Computed values

| Crystal | Space group | System | Theory | Result | measured |
|---|---|---|---|---|---|
| VZrS2Se2 | P-3m1 | -1.5% biaxial strain in the (0001) plane | PBE+D3(BJ) | lattice parameter a 3.438 Å; unit-cell edge length c 11.46 Å; mass per unit volume 5.156 g/cm3; average nearest-neighbor distance ⟨dNN⟩ 2.520 Å; minimum first-shell coordination distance d_min of V 2.397 Å; largest V–ligand distance in the first coordination shell 2.397 Å | - |
| trigonal Te | P3221 | - | DFT (PBEsol) | lattice parameter a 4.307 Å; unit-cell edge length c 5.950 Å; mass per unit volume 6.650 g/cm3 | a = 4.46, c = 5.95 Å (trigonal), density = 6.25 g/cm³ (metallic, 293 K) |
| Nb2AsP | Cm | -0.8% uniaxial strain along [100] | DFT (PBE) | lattice parameter a 11.97 Å; b lattice parameter 3.421 Å; unit-cell edge length c 10.23 Å; mass per unit volume 7.225 g/cm3; average nearest-neighbor distance ⟨dNN⟩ 2.557 Å; minimum first-shell coordination distance d_min of Nb 2.523 Å | - |
| InAlO3 | R3m | - | r2SCAN meta-GGA | lattice parameter a 3.243 Å; unit-cell edge length c 17.94 Å; mass per unit volume 5.787 g/cm3; average nearest-neighbor distance ⟨dNN⟩ 1.936 Å | - |
| LiCuS2 | Pnnm | -1.5% biaxial strain in the (010) plane | DFT (PBEsol) | lattice parameter a 5.756 Å; b lattice parameter 6.617 Å; unit-cell edge length c 3.308 Å; mass per unit volume 3.548 g/cm3; average nearest-neighbor distance ⟨dNN⟩ 2.302 Å; minimum first-shell coordination distance d_min of S 2.216 Å | - |
| GeBi2Se2Te2 | I-4m2 | - | r2SCAN meta-GGA | lattice parameter a 6.006 Å; unit-cell edge length c 12.09 Å; mass per unit volume 6.884 g/cm3; average nearest-neighbor distance ⟨dNN⟩ 2.948 Å | - |
| Al6PAs3Sb2 | Pmm2 | -2.4% uniaxial strain along [010] | DFT-LDA | lattice parameter a 3.991 Å; b lattice parameter 4.091 Å; unit-cell edge length c 17.45 Å; mass per unit volume 3.854 g/cm3; average nearest-neighbor distance ⟨dNN⟩ 2.470 Å; minimum first-shell coordination distance d_min of Al 2.388 Å | - |
| Sc2Fe2In | P4/mbm | - | DFT (PBE) | lattice parameter a 6.970 Å; unit-cell edge length c 3.711 Å | - |